| Formula | System | Method | Remark | Result |
|---|---|---|---|---|
| HCHO adsorbed on bare α-Al2O3(0001) | coverage 0.73 per nm², intact | r2SCAN+rVV10 | - | deformation energy of the surface 1.17 eV; deformation energy of the adsorbate 1.36 eV; interaction energy of the deformed adsorbate and surface -4.25 eV; nonlocal dispersion term of the adsorption energy -0.18 eV; zero-point energy change on adsorption 0.18 eV; highest harmonic wavenumber of the adsorbate 3099 cm-1 |
| ZnEt2 adsorbed on amorphous SiO2 with 2.1 OSiMe3 and 2.1 OH per nm² | 0.69 intact molecules per nm² | r2SCAN+rVV10 | one small patch, and a learned potential made the glass; the surface is metastable, as it has a lower form | deformation energy of the surface 0.11 eV; deformation energy of the adsorbate 0.05 eV; interaction energy of the deformed adsorbate and surface -1.00 eV; nonlocal dispersion term of the adsorption energy -0.47 eV |
| Mo(C6H6)2 bound to hydroxylated monoclinic HfO2(-111), areal OH densities: terminal 2.3/nm², bridging 2.3/nm² | 0.76 intact molecules per nm² | r2SCAN+rVV10 | - | deformation energy of the surface 0.06 eV; deformation energy of the adsorbate 0.04 eV; interaction energy of the deformed adsorbate and surface -0.94 eV; nonlocal dispersion term of the adsorption energy -0.53 eV |
| AlMe2(OiPr) adsorbed on Si(110), with one H on each top Si atom | coverage 0.80 per nm², intact | r2SCAN+rVV10 | - | deformation energy of the surface 0.01 eV; deformation energy of the adsorbate 0.07 eV; interaction energy of the deformed adsorbate and surface -0.61 eV; nonlocal dispersion term of the adsorption energy -0.36 eV |